Formula; Case; Functional; Remark; Result
single NbOI2-type layer of NbOFCl placed with F at the top and Cl at the bottom; undisplaced configuration, polar-phase lattice constants; LDA; "not checked against measurements; it has no polar well"; energy relative to the polar form -0.01 meV per 8-atom cell
solid Ga2(C11H23NO3)2(Me)2 (C11H23NO3 has SMILES COCCN(CC(C)(C)[O-])CC(C)(C)[O-]); molecular solid, space group P-1, 1 formula unit in the primitive cell, assumed isostructural with the aluminum analog; PBE0-D4//rev-vdW-DF2; "the same calculation in rev-vdW-DF2 missed its lab check on differences between like compounds; melting and decomposition are ignored; this method overstates metal-organics' vapor pressures, on average over tenfold"; "log10 of the vapor pressure in Pa (25 °C) -6.6; log10 of the vapor pressure in Pa (175 °C) 2.6; log10 of the vapor pressure in Pa (225 °C) 4.4; log10 of the vapor pressure in Pa (275 °C) 5.8; sublimation temperature at a vapor pressure of 1 Torr 438 K"
aqueous cleavage of the Si-H bond of SiF3-H by F⁻ with NH4⁺; 3 additional explicit water molecules, 1 M preassociated etchant, associative pathway; PBE0-D3(BJ)/SMD//B3LYP-D4; this method missed its lab check; "Gibbs energy barrier at 25 °C (largest rise from the reactants or any minimum reached first) 60.6 kJ/mol; log10 of the Eyring rate per bond in s⁻¹ (25 °C, 1 mol/L of preassociated etchant) 2.2"
hydroxylated (001) surface of monoclinic HfO2 with 7.6 bridging OH groups per nm²; "band of the bend of OH bonded to two Hf (the highest in wavenumber of 3 such; one mode per cell) at the reacting site after the step O-H* + O-MoO2Cl* → (O)2MoO2* + HCl (earlier: MoO2Cl2 binds at O-H and loses Cl as HCl), A_cell = 1.1 nm²"; PBEsol; "such values missed their lab check in r2SCAN+rVV10; the product may have lower forms"; harmonic wavenumber 1261 cm-1
product complex of the gas-phase protolysis TaCp(CO)4 + HI → TaI(CO)4 + CpH; singlet spin state; r²SCAN-D4//ωB97X-D3(BJ); not checked against measurements; enthalpy at 298 K relative to the separated reactants 9.4 kJ/mol
Si-terminated TaSi2(10-12) surface with one Si atom at 1.9 Å depth replaced by Zr; optimized geometry has Zr off its nominal site; rev-vdW-DF2; a host atom moved far off its site; "height of Zr above the clean surface's top atoms -1.40 Å; displacement of Zr from the lattice site 0.82 Å; distance from Zr to the nearest Ta 2.60 Å; distance from Zr to the nearest Si 2.62 Å; Bader charge of Zr 0.92 e; largest displacement of a host atom 1.24 Å"
gaseous TaO(NH2)3; name: triamidooxotantalum; binary-encounter-Bethe (BEB) theory on G0W0 levels//ωB97X-D3(BJ); not checked against measurements; "electron-impact ionization rate coefficient (Maxwellian electrons, kT = 2 eV) 4.3e-16 m³/s; electron-impact ionization rate coefficient (Maxwellian electrons, kT = 3 eV) 3.4e-15 m³/s; electron-impact ionization rate coefficient (Maxwellian electrons, kT = 5 eV) 2.1e-14 m³/s; electron-impact ionization rate coefficient (Maxwellian electrons, kT = 10 eV) 1.1e-13 m³/s"
gaseous GaCl3(thf); name: trichloro(tetrahydrofuran)gallium; binary-encounter-Bethe (BEB) theory on G0W0 levels//ωB97X-D3(BJ); this method missed its lab check; peak total electron-impact ionization cross section 24.5 Å²